compound & space group & theory & result \\
\hline
monoclinic NaNdFeWO$_{6}$ & P2$_{1}$, no. 4 & r2SCAN+U & electron occupation of the 5d subshell per neodymium atom 1.2; occupied Nd 5d band center relative to the valence band maximum -4.46 eV; electron occupation of the 3d subshell per iron atom 6.1; occupied Fe 3d band center relative to the valence band maximum -3.48 eV; electron occupation of the 5d subshell per tungsten atom 3.0; occupied W 5d band center relative to the valence band maximum -6.00 eV \\
triclinic C$_{44}$H$_{26}$ & P-1, no. 2 & r2SCAN+rVV10 & electron effective mass m* 1.20 m₀ \\
monoclinic VCrSi$_{4}$ & P2, no. 3 & r2SCAN & Bader partial charge averaged over V sites 0.86 e; Bader partial charge averaged over Cr sites 0.48 e; Bader partial charge averaged over Si sites -0.34 e \\
NiPt3Ga & Cmcm & r2SCAN & V$_{zz}$(Ni) -6.17 ×10²¹ V/m²; (V$_{xx}$ − V$_{yy}$)/V$_{zz}$ at the Ni site 0.04; modulus of the nickel nuclear quadrupole coupling e²Qq/h 24.2 MHz; highest Ni NQR frequency 12.1 MHz; V$_{zz}$(Ga) -2.11 ×10²¹ V/m²; (V$_{xx}$ − V$_{yy}$)/V$_{zz}$ at the Ga site 0.45 \\
orthorhombic Ba$_{3}$Pt & Cmcm, no. 63 & r2SCAN+rVV10 & Ba 5d partial density of states at the Fermi level per eV per Ba atom 0.65; Pt 5d partial density of states at the Fermi level per eV per Pt atom 0.083 \\
monoclinic Rb$_{2}$BiCu$_{3}$F$_{12}$ & C2/m, no. 12 & r2SCAN+U & electron occupation of the 4p subshell per rubidium atom 6.0; occupied Rb 4p band center relative to the valence band maximum -7.53 eV; electron occupation of the 6s subshell per bismuth atom 1.9; occupied Bi 6s band center relative to the valence band maximum -7.08 eV; electron occupation of the 6p subshell per bismuth atom 0.9; occupied Bi 6p band center relative to the valence band maximum -3.87 eV \\
CsH2ICl8 & P-1 & r2SCAN+rVV10 & electron effective mass m$_{n}$* (density of states) 2.6 m₀; effective density of states at the conduction band edge at 300 K 1e+20 per cm³; energy of the next conduction band above the lowest one 0.21 eV; effective hole mass 5.2 m₀; DOS effective mass m*$_{DOS}$ (holes) 7.7 m₀; valence-band effective DOS at 300 K 5.3e+20 per cm³ \\
monoclinic LaPd$_{9}$Cu$_{3}$ & C2/m, no. 12 & r2SCAN & Bader partial charge averaged over La sites 1.69 e; Bader partial charge averaged over Pd sites -0.24 e; Bader partial charge averaged over Cu sites 0.17 e \\
Cr3TaS8 & R-3m & HSE06 & calculated band-gap energy 0.00 eV \\
MnPd6Cu5 & Cmmm & r2SCAN & maximum integrated spin magnetization within an atomic sphere 4.10 Bohr magnetons \\
ZrPd4Zn2In & P4/mmm & r2SCAN & real part of the relative permittivity at 633 nm 1.9; imaginary permittivity ε″ at 633 nm 11 \\
Y4Rh5In & P4/mmm & r2SCAN & plasma frequency ω$_{p}$ 3.43 eV; Fermi velocity v$_{F}$ (rms) 4.74 ×10⁵ m/s; electrical resistivity times electron MFP 22.2 ×10⁻¹⁶ Ω m²; ω$_{p}$,min 3.38 eV; highest plasma frequency ω$_{p}$ in any direction 3.53 eV; ρλ along the most favorable axis 21.1 ×10⁻¹⁶ Ω m² \\
hexagonal Rb$_{3}$AuO & P6$_{3}$/mmc, no. 194 & r2SCAN+rVV10 & m$_{e}$* (∥ ab) 0.58 m₀; m$_{e}$*[001] 0.83 m₀ \\
orthorhombic Cr$_{5}$Ir & Cmmm, no. 65 & r2SCAN & Cr 3d partial density of states at the Fermi level per eV per Cr atom 0.52; Ir 5d partial density of states at the Fermi level per eV per Ir atom 0.80 \\
RbAgScBr5 & C2/c & r2SCAN+rVV10 shifted to the HSE06 gap & static refractive index n(0) 1.90; ion-clamped dielectric constant 3.61; refractive index at 589 nm 1.97; optical anisotropy Δn in the long-wavelength limit 0.047; birefringence Δn at 589 nm 0.060; Abbe number 18 \\
Cs4PtTe & P4/mmm & r2SCAN shifted to the HSE06 gap+SOC & n$_{⊥c}$ (λ = 589 nm) 2.34; refractive index n$_{c}$ at 589 nm 2.31 \\